Q: What does HSE06 give for LaPt (P6₃/mmc, hexagonal)?
A: The elastic constant C13 is 60.35 GPa, the elastic constant C33 is 127.4 GPa, the elastic constant C44 is 22.99 GPa, the Poisson's ratio (Hill average) is 0.381, the longitudinal speed of sound in a polycrystal is 3.333 km/s and the transverse speed of sound in a polycrystal is 1.460 km/s.

Task: estimate the PBEsol result for BeZnTe₂ (P4̄m2, tetragonal) (-1.5% biaxial strain in the (001) plane).
Answer: lattice constant a 4.057 Å, lattice constant c 5.963 Å, density 5.576 g/cm³, mean distance to the nearest neighbour 2.482 Å, shortest distance from Be to its first shell of neighbours 2.444 Å and longest distance from Be to its first shell of neighbours 2.444 Å

Q: What does r2SCAN give for VCoGe₂ (P4/nmm, tetragonal) (-1% biaxial strain in the (001) plane)?
A: The volume is 13.3 Å³/atom.

Q: What does r2SCAN+rVV10 give for ScTaFeGe₂ (C2/m, monoclinic)?
A: The density of states within about 0.2 eV of the Fermi level is 0.358 states/eV per atom.

Q: What does PBEsol give for ordered Ba₀.₂₅Ca₀.₇₅O (Cmmm, orthorhombic)?
A: The volume is 15.4 Å³/atom.

Q: What does optB88-vdW give for LuSe₅ (Cmcm, orthorhombic) (+3% biaxial strain in the (010) plane)?
A: The density of states within about 0.4 eV of the Fermi level is 0.582 states/eV per atom.

Q: What does PBEsol give for BaSrZn₂Cl₈ (I4̄, tetragonal)?
A: The hole mass (harmonic mean over directions) is 1.486 m_e and the median energy of the optical transitions is 8.927 eV.

Task: estimate the MACE-MPA-0 (machine-learned potential) result for Rb3TaTe4 (I-43m).
Answer: elastic constant C11 27.30 GPa, elastic constant C12 6.68 GPa and elastic constant C44 -2.27 GPa

Task: estimate the r2SCAN+D3(BJ) result for LaH₂Br (R3̄m, rhombohedral).
Answer: calculated band gap 2.67 eV

Q: What does SOGGA give for LiAg₂TaSe₄ (I4̄, tetragonal)?
A: The calculated smallest direct gap is 1.544 eV.

Task: estimate the r2SCAN result for LiSc₄Co₂ (R3̄m, rhombohedral) (remark: doubtful: it relaxed to a cell whose proportions differ from the given one's by over 8%).
Answer: bulk modulus 79 GPa

Q: What does PET-OMAD-S+D3(BJ) (machine-learned potential) give for ZnAs₂Te (R3m, rhombohedral)?
A: The volume is 23.5 Å³/atom.

Q: What does r2SCAN give for CaIrPb₂ (Cmcm, orthorhombic)?
A: The lattice constant a is 4.383 Å, the lattice constant b is 11.06 Å, the lattice constant c is 8.007 Å, the density is 11.06 g/cm³, the mean distance to the nearest neighbour is 2.907 Å and the shortest distance from Ir to its first shell of neighbours is 2.837 Å.

Task: estimate the HSE06 result for ordered In₀.₆Ga₀.₄Sb (I4̄m2, tetragonal).
Answer: calculated band gap 0.28 eV

Q: What does PET-OMat-S (machine-learned potential) give for Nb₅As (Cmmm, orthorhombic)?
A: The volume is 17.7 Å³/atom.

Q: What does r2SCAN give for Pd₇Tl (Fm3̄m, cubic) (on the lattice of Pd7Al)?
A: The mean distance to the nearest neighbour is 2.750 Å and the mean distance from the Tl site to its 12 nearest neighbours is 2.750 Å.

Q: What does GFN1-xTB (tight binding) give for copper (Fm3̄m, cubic) (-1.5% uniaxial strain along [001])?
A: The energy relative to the unstrained cell is 0.322 meV/atom and the uniaxial stress, positive in tension is -0.504 GPa.

Task: estimate the LDA result for Cd₂GeSe₄ (Ama2, orthorhombic) (remark: doubtful: it includes the strain energy of another functional's geometry).
Answer: energy relative to the I-4 order 103.3 meV/atom

Task: estimate the r2SCAN result for rock-salt neptunium monoselenide.
Answer: net moment 2.19 μB/atom

Q: What does HSE06 give for Ta₂NbMo₃ (R3̄m, rhombohedral) (on the lattice of Hf2NbMo3)?
A: The density of states within about 0.2 eV of the Fermi level is 0.478 states/eV per atom, the shear modulus (Hill average) is 72.46 GPa, the Young's modulus (Hill average) is 192.6 GPa, the elastic constant C11 is 299.2 GPa, the elastic constant C12 is 148.9 GPa and the elastic constant C13 is 125.2 GPa.

Task: estimate the SevenNet-l3i5 (machine-learned potential) result for tantalum(IV) oxide (P2₁/c, monoclinic).
Answer: energy of formation -2.60 eV/atom

Q: What does r2SCAN give for Fr₂NaLiSe₂ (P4̄m2, tetragonal)?
A: The hole mass (harmonic mean over directions) is 1.107 m_e.

Q: What does PBEsol give for CaCr2O5 (P21/m) (remark: not the ground state)?
A: The energy of formation is -2.20 eV/atom.

Q: What does PBEsol give for CuAuAgSn₂ (P3m1, trigonal)?
A: The lattice constant a is 4.540 Å, the lattice constant c is 5.577 Å, the density is 10.11 g/cm³ and the mean distance to the nearest neighbour is 2.701 Å.

Q: What does EAM (force field) give for Mg3WAu12 (P4/mmm)?
A: The bulk modulus is 127 GPa.

Q: What does HSE06 give for Ge₄TeF₆ (R3, rhombohedral)?
A: The calculated smallest direct gap is 1.994 eV.

Task: estimate the PBEsol result for OsTlBr₆ (R3̄m, rhombohedral) (+1.5% uniaxial strain along [11-20]) (remark: doubtful: the result may have an error that comes from the set-up or the analysis).
Answer: mean electron mass 1.00 m_e

Task: estimate the r2SCAN result for TiCu3Al8 (C222) (at 3 GPa).
Answer: longest distance from Ti to its first shell of neighbours 2.614 Å and change in volume -2.925 %

Task: estimate the WC result for β-chromium orthophosphate (Cmcm, orthorhombic) (spins alternating (001) planes) (remark: doubtful: it includes the strain energy of another functional's geometry).
Answer: energy relative to the ferromagnetic start -28.40 meV per Cr atom

Q: What does r2SCAN give for SrAg₂IrF₈ (P2/m, monoclinic)?
A: The net moment is 0.08 μB/atom.

Q: What does PET-OMat-S (machine-learned potential) give for Mg₂CdZnSe₄ (I4̄2m, tetragonal)?
A: The shear modulus (Hill average) is 18.59 GPa, the Young's modulus (Hill average) is 49.35 GPa, the elastic constant C11 is 63.68 GPa, the elastic constant C12 is 40.28 GPa, the elastic constant C13 is 39.90 GPa and the elastic constant C33 is 61.67 GPa.

Task: estimate the HSE06 result for Sn₃As₂Se₆ (P3̄1m, trigonal).
Answer: density of states within about 0.4 eV of the Fermi level 0.134 states/eV per atom